DFT results

Co$_{3}$Ni$_{2}$Ag$_{3}$ in Cmmm, #65 was studied in r2SCAN, where its ΔH$_{f}$ equals 0.35 eV atom⁻¹.
Within LDA, Sc$_{5}$Co$_{2}$ in C2/c, #15 (remark: doubtful: it includes the strain energy of another functional's geometry) is found to have a ΔH$_{f}$ of -0.24 eV atom⁻¹.
Rb$_{4}$RhO$_{4}$ in C2/m, #12 was studied in r2SCAN, where its ΔH$_{f}$ equals -1.32 eV atom⁻¹.
Within HSE06, MgSnO$_{2}$ in Pmm2, #25 (remark: doubtful: it includes the strain energy of another functional's geometry) is found to have a ΔH$_{f}$ of -1.83 eV atom⁻¹.
Within r²SCAN+D3(BJ)-ATM, a freestanding sheet of ordered W$_{0.4}$Mo$_{0.6}$S$_{0.8}$Se$_{1.2}$ in Cm, #8 (1L) (remark: doubtful: it includes the strain energy of another functional's geometry) is found to have a ΔH$_{f}$ of -0.78 eV atom⁻¹.
Zn$_{2}$SnSe$_{4}$ in P$\bar{4}$2m, #111 was studied in PET-MAD-S 1.6 (machine-learned potential), where its ΔH$_{f}$ equals -0.65 eV atom⁻¹.
Within PBEsol, Ta$_{2}$WC$_{3}$ in I4/mmm, #139 is found to have a ΔH$_{f}$ of -0.39 eV atom⁻¹.
Within PBEsol, Au$_{3}$CuSn$_{3}$ in R$\bar{3}$, #148 is found to have a ΔH$_{f}$ of -0.07 eV atom⁻¹.
Within MACE-MPA-0 (machine-learned potential), CsScMnBr6 in P312 is found to have a ΔH$_{f}$ of -1.64 eV atom⁻¹.
Within r²SCAN+SOC, La2NSeF in C2/m (remark: doubtful: it includes the strain energy of another functional's geometry) is found to have a ΔH$_{f}$ of -2.71 eV atom⁻¹.
Rb$_{2}$CaSn$_{2}$Se$_{4}$ in C2/m, #12 was studied in LAK (remark: doubtful: it includes the strain energy of another functional's geometry), where its ΔH$_{f}$ equals -1.16 eV atom⁻¹.
Cs$_{3}$GaP$_{2}$ in P2$_{1}$/c, #14 was studied in HSE06 (remark: doubtful: it includes the strain energy of another functional's geometry), where its ΔH$_{f}$ equals -0.47 eV atom⁻¹.
CaRhSiN in P4/nmm was studied in GAM (remark: doubtful: it includes the strain energy of another functional's geometry), where its ΔH$_{f}$ equals -0.81 eV atom⁻¹.
AgGaSeS in Pc, #7 was studied in LAK (remark: doubtful: it includes the strain energy of another functional's geometry), where its ΔH$_{f}$ equals -0.66 eV atom⁻¹.
Sc$_{5}$SiSe$_{2}$S$_{3}$ in C2/m, #12 was studied in MACE-MPA-0 (machine-learned potential), where its ΔH$_{f}$ equals -1.62 eV atom⁻¹.
Within PBEsol, Nb$_{4}$V$_{3}$C$_{2}$N$_{5}$ in Imm2, #44 is found to have a ΔH$_{f}$ of -0.98 eV atom⁻¹.